First-principles data

Ir1 S1 Sb1 (100) (Pca2₁), 12.1 Å film / r2SCAN+D3(BJ) / specific surface energy: 1.60 J/m²
Ni1 V5 (010) (Cmmm), 6.0 Å film / HSE06 (remark: doubtful: it includes the strain energy of another functional's geometry) / specific surface energy: 3.30 J/m²
Ca2 Ge1 Zn3 (110) (Pmc2₁), 3.8 Å film / BEEF-vdW (remark: doubtful: it includes the strain energy of another functional's geometry) / specific surface energy: 0.91 J/m²
As3 In4 P1 (010) (Cm), 4.3 Å film / PBEsol / specific surface energy: 0.47 J/m²
CaAuBiSe3 (P21/m), (001) surface, 9.5 Å film / SCAN+rVV10 (remark: doubtful: it includes the strain energy of another functional's geometry) / specific surface energy: 0.37 J/m²
As8 Ir1 Pd3 (0001) (R3̄), 3.5 Å film / HISS (remark: doubtful: it includes the strain energy of another functional's geometry) / specific surface energy: 0.90 J/m²
LiScSi₂O₆ clinopyroxene (001) (C2/c), 7.5 Å film / HISS (remark: doubtful: it includes the strain energy of another functional's geometry) / specific surface energy: 1.56 J/m²
Mo3 W4 (112̄0) (R3m), 4.4 Å film / r2SCAN / specific surface energy: 3.17 J/m²
NbRuP (Pnma), (001) surface, 7.1 Å film / HSEsol (remark: doubtful: it includes the strain energy of another functional's geometry) / specific surface energy: 3.20 J/m²
Cs2 F6 Ir1 K1 (110) (Fm3̄m), 12.8 Å film / PET-MAD-S 1.6 (machine-learned potential) / specific surface energy: 0.45 J/m²
scheelite-type ScVO₄ (001), 13.2 Å film / vdW-DF-cx (remark: doubtful: it includes the strain energy of another functional's geometry) / specific surface energy: 0.79 J/m²
AuCu3In (Imma), (001) surface, 19.1 Å film / LDA (remark: doubtful: it includes the strain energy of another functional's geometry) / specific surface energy: 1.74 J/m²
Pt3 V2 Zn1 (110) (P4/mmm), 7.7 Å film / r2SCAN / specific surface energy: 2.48 J/m²
Ag2 Mg1 S4 Ti1 (100) (I4̄), 14.1 Å film / r2SCAN+D3(BJ)-ATM (remark: doubtful: it includes the strain energy of another functional's geometry) / specific surface energy: 0.66 J/m²
As1 B2 P1 (110) (I4̄2d), 8.2 Å film / HISS (remark: doubtful: it includes the strain energy of another functional's geometry) / specific surface energy: 2.00 J/m²
Ag1 Au1 Ba1 Ge2 (100) (I4̄m2), 4.6 Å film / r2SCAN+SOC / specific surface energy: 0.74 J/m²
CsScGeBr6 (P312), (11-20) surface, 7.0 Å film / PET-OMat-S (machine-learned potential) / specific surface energy: 0.06 J/m²
Fe5 Ti4 V1 (110) (P4/mmm), 8.2 Å film / PBEsol / specific surface energy: 2.73 J/m²
AuAg4 (R-3m), (10-11) surface, 9.9 Å film / r2SCAN / specific surface energy: 1.03 J/m²
Ba1 Ir8 P4 (110) (I4/m), 14.6 Å film / r2SCAN+SOC (remark: doubtful: it includes the strain energy of another functional's geometry) / specific surface energy: 1.87 J/m²
rutile VO₂ (101), 11.9 Å film / r2SCAN / specific surface energy: 0.96 J/m²
RhPd (P-3m1), (10-10) surface, 9.4 Å film / PET-OMat-S (machine-learned potential) / specific surface energy: 1.59 J/m²
Bi2 La3 Te1 (001) (Immm), 13.8 Å film / PBEsol / specific surface energy: 1.04 J/m²
Ir1 Pd1 Rh1 (101̄0) (P3̄m1), 9.4 Å film / PET-OMat-S (machine-learned potential) / specific surface energy: 2.13 J/m²